N₂OSi₂ (space group Cmc2₁) | DFT-HSE06 | HSE06 conduction-band complexity factor 1 | HSE06 electron effective mass along the lightest direction 0.44 m_0 | largest principal electron effective mass (HSE06) 0.51 m_0 | smallest HSE06-calculated vertical energy difference between the electron band and the next band near the CB edge 1.22 eV | assured electron complexity factor (HSE06) 1 | assured conduction-band density of states effective mass at the HSE06 level 0.47 m_0
intermetallic Sc₃Rh₄Cu (space group R-3m) | r²SCAN, from the Fermi surface | average plasma frequency 4.06 eV
STe₅Y₄ (space group C2/m), (1 0 0) facet | r²SCAN+rVV10 | surface energy γ 0.41 J m-2
pyrite RuS₂ (space group Pa-3) | QSGW with the vertex | Eg (QSGW with vertex corrections) 1.76 eV | Eg^dir (QSGW + vertex) 2.14 eV; vs measured: band gap = 1.38 eV, smallest direct gap = 1.85 eV
magnesium titanium oxide (Mg₂Ti₄O₉) (space group P-3c1), (0001) facet | RPBE | RPBE-calculated hydrogen adsorption energy ΔE_H* -0.65 eV
nickel platinum silicide (Ni₃PtSi₄) (space group P2₁/m), (0 1 2) facet | DFT-r2SCAN | r2SCAN molecular adsorption energy of H₂O -0.68 eV
FKO₄SSn (space group P-1) | DFT-HSE06 | calculated direct gap Eg^dir 5.10 eV | bandgap calculated with spin–orbit coupling (SOC) 5.07 eV | ρ_calc 3.23 g/cm3 | energy relative to competing phases 20 meV atom⁻¹
Ga₂P₄SiZn (space group I-42m) | r²SCAN+rVV10 | average volume per atom 19.4 Å^3/atom
strontium yttrium aluminum oxide (Sr₆Y₂Al₄O₁₅) (space group C2) | DFT-r2SCAN | magnetization M 0.00 Bohr magnetons per atom
Y12Cu5In (space group Immm), (111) surface | DFT-r2SCAN | surface energy γ 1.16 J m-2
AgAu7 (space group Fm-3m) | DFT-r2SCAN | average volume per atom 17.6 Å^3/atom
zirconium zinc antimonide (Zr₅ZnSb₂) (space group I4/mcm) | DFT-r2SCAN | formation enthalpy -0.67 eV/atom